First-principles data

r2SCAN meta-GGA run on CrB-type scandium monosilicide (Cmcm, No. 63), Si 2p core level, reference: silicon, in space group 227 finished: EB referred to the Fermi level = 98.46 eV, BE shift = -0.33 eV, initial-state CLS = 0.00 eV, BE shift due to core-hole screening = -0.33 eV
r2SCAN meta-GGA run on rhombohedral Zr2Al4C5 (R-3m, No. 166), Zr 3d core level, reference: zirconium, in space group 194 finished: EB referred to the Fermi level = 179.25 eV, BE shift = 0.45 eV, initial-state CLS = -0.25 eV, BE shift due to core-hole screening = 0.70 eV
r2SCAN meta-GGA run on cubic AlTi3N4 (Pm-3m, No. 221), N 1s core level, reference: TiN, in space group 225 finished: EB referred to the Fermi level = 397.47 eV, BE shift = 0.30 eV, initial-state CLS = 0.13 eV, BE shift due to core-hole screening = 0.16 eV
r2SCAN meta-GGA run on alpha-zirconium monosilicide (Pnma, No. 62), Si 2p core level, reference: silicon, in space group 227 finished: EB referred to the Fermi level = 98.84 eV, BE shift = 0.05 eV, initial-state CLS = 0.26 eV, BE shift due to core-hole screening = -0.21 eV
HSE06 hybrid DFT run on TmMo6S8 (R-3), S 2p3/2 core level finished: EB referred to the Fermi level = 161.12 eV
r2SCAN meta-GGA run on tetragonal TaAs (tantalum arsenide) (I41md, No. 109), Ta 4f core level, reference: tantalum, in space group 229 finished: EB referred to the Fermi level = 23.17 eV, BE shift = 1.57 eV, initial-state CLS = 1.55 eV, BE shift due to core-hole screening = 0.02 eV
r2SCAN meta-GGA run on tetragonal Ca5Zn2Sn (I4/mcm, No. 140), Ca 2p core level, reference: calcium, in space group 225 finished: EB referred to the Fermi level = 345.69 eV, BE shift = -0.51 eV, initial-state CLS = -0.46 eV, BE shift due to core-hole screening = -0.05 eV
r2SCAN meta-GGA run on D019 MoCo3 (P63/mmc), Mo 3d core level, reference: molybdenum, in space group 229 finished: EB referred to the Fermi level = 227.86 eV, BE shift = -0.04 eV, initial-state CLS = 0.08 eV, BE shift due to core-hole screening = -0.12 eV
r2SCAN meta-GGA run on TiCu2P (I41/amd), P 2p core level, reference: CoP, in space group 62 finished: EB referred to the Fermi level = 128.93 eV, BE shift = -0.57 eV, initial-state CLS = -0.78 eV, BE shift due to core-hole screening = 0.21 eV
r2SCAN meta-GGA run on full-Heusler Co2FeGe, Fe 2p core level, reference: LaFePO, in space group 129 finished: EB referred to the Fermi level = 707.87 eV, BE shift = 1.07 eV, initial-state CLS = 1.25 eV, BE shift due to core-hole screening = -0.18 eV
r2SCAN meta-GGA run on orthorhombic Ti2Sn3 (Cmce, No. 64), Ti 2p core level, reference: titanium, in space group 194 finished: EB referred to the Fermi level = 453.82 eV, BE shift = 0.02 eV, initial-state CLS = 0.07 eV, BE shift due to core-hole screening = -0.06 eV
HSE06 hybrid DFT run on hexagonal YAuSi (P63/mmc, No. 194), Y 3d5/2 core level finished: EB referred to the Fermi level = 155.58 eV
HSE06 hybrid DFT run on tetragonal ScZnIn2 (P4/mmm, No. 123), Sc 2p3/2 core level finished: EB referred to the Fermi level = 398.19 eV
HSE06 hybrid DFT run on tetragonal Sc2AlSi2 (P4/mbm, No. 127), Sc 2p3/2 core level finished: EB referred to the Fermi level = 398.33 eV
r2SCAN meta-GGA run on tetragonal pentavanadium trisilicide, Si 2p core level, reference: silicon, in space group 227 finished: EB referred to the Fermi level = 98.32 eV, BE shift = -0.47 eV, initial-state CLS = -0.27 eV, BE shift due to core-hole screening = -0.20 eV
r2SCAN meta-GGA run on SrAuBi2 (Cmcm), Au 4f core level, reference: gold, in space group 225 finished: EB referred to the Fermi level = 84.54 eV, BE shift = 0.54 eV, initial-state CLS = 0.40 eV, BE shift due to core-hole screening = 0.14 eV
r2SCAN meta-GGA run on TiW3N4 (Pm-3m), W 4f core level, reference: tungsten, in space group 229 finished: EB referred to the Fermi level = 32.36 eV, BE shift = 0.96 eV, initial-state CLS = 1.54 eV, BE shift due to core-hole screening = -0.58 eV
r2SCAN meta-GGA run on orthorhombic BaV6O11 (Cmcm, No. 63), V 2p core level, reference: vanadium, in space group 229 finished: EB referred to the Fermi level = 512.56 eV, BE shift = 0.46 eV, initial-state CLS = 1.09 eV, BE shift due to core-hole screening = -0.63 eV
r2SCAN meta-GGA run on tetragonal Ca7Ni4Sn13 (P4/m, No. 83), Sn 3d core level, reference: white tin, in space group 141 finished: EB referred to the Fermi level = 484.67 eV, BE shift = -0.23 eV, initial-state CLS = -0.29 eV, BE shift due to core-hole screening = 0.06 eV
r2SCAN meta-GGA run on Ti9Se2 (Pbam), Se 3d core level, reference: 2H-NbSe2, in space group 194 finished: EB referred to the Fermi level = 55.50 eV, BE shift = 2.40 eV, initial-state CLS = 2.16 eV, BE shift due to core-hole screening = 0.25 eV
r2SCAN meta-GGA run on rhombohedral Au5Sn (R32, No. 155), Sn 3d core level, reference: white tin, in space group 141 finished: EB referred to the Fermi level = 485.29 eV, BE shift = 0.39 eV, initial-state CLS = 0.30 eV, BE shift due to core-hole screening = 0.09 eV
r2SCAN meta-GGA run on rock-salt YSb (Fm-3m), Sb 3d core level, reference: antimony, in space group 166 finished: EB referred to the Fermi level = 526.90 eV, BE shift = -1.30 eV, initial-state CLS = -1.54 eV, BE shift due to core-hole screening = 0.24 eV
r2SCAN meta-GGA run on orthorhombic Li2HgPb5 (Cmcm, No. 63), Li 1s core level, reference: lithium, in space group 229 finished: EB referred to the Fermi level = 55.40 eV, BE shift = 0.70 eV, initial-state CLS = 0.39 eV, BE shift due to core-hole screening = 0.31 eV
r²SCAN+U run on tetragonal WO2 (tungsten dioxide) (P42/mnm, No. 136), W 4f7/2 core level (remark: The crystal has few states at the Fermi level, so the lifted electron may raise that level in the supercell, and the energy with it. In r2SCAN such crystals' lines lay up to 0.8 eV above those with the electron taken out) finished: EB referred to the Fermi level = 32.71 eV